Compound; System; Theory; Remark; Result
reaction Ru(cymene)(tmm)* → Ru(CH2C(CH)CH2)(cymene)* + H* on Ru(0001) precovered with 10.1 H per nm²; 1.59 nm² cell, cymene: p-cymene, tmm: trimethylenemethane; harmonic transition-state theory on RPBE//rev-vdW-DF2; "the search may have missed a lower arrangement of the layer; may be too fast, as any rise to the separated fragments isn't counted; the reactant is unbound in this method, so this means little"; "log₁₀ of the forward rate constant kf (s⁻¹) at 200 °C 13.0; log₁₀ of the forward rate constant kf (s⁻¹) at 300 °C 13.1; log₁₀ of the forward rate constant kf (s⁻¹) at 400 °C 13.1"
Cl-transfer step from adsorbed SiCl₂CH₃ to the Ir(111) surface, SiCl₂CH₃* → SiClCH₃* + Cl*; -; harmonic transition-state theory on RPBE//rev-vdW-DF2; -; "log₁₀ of the forward rate constant kf (s⁻¹) at 200 °C 7.4; log₁₀ of the forward rate constant kf (s⁻¹) at 300 °C 8.2; log₁₀ of the forward rate constant kf (s⁻¹) at 400 °C 8.9; log10 of the reverse reaction rate per site in s⁻¹ at unit coverages and 300 °C 6.6"